Simulation summary

cubic Sc2Ni2Se7 in Fd-3m was studied in DFT-PBEsol, where its enthalpy of formation equals -0.84 eV per atom.
Mg2CdHg2Te5 in C222 was studied in vdW-DF-cx (remark: doubtful: it includes the strain energy of another functional's geometry), where its enthalpy of formation equals -0.43 eV per atom.
CuCd2GaSe4 in Pmn21 was studied in DFT-HSE06, where its enthalpy of formation equals -0.68 eV per atom.
cubic WCrFeAl in F-43m was studied in DFT-HSE06 (remark: doubtful: it includes the strain energy of another functional's geometry), where its enthalpy of formation equals 0.39 eV per atom.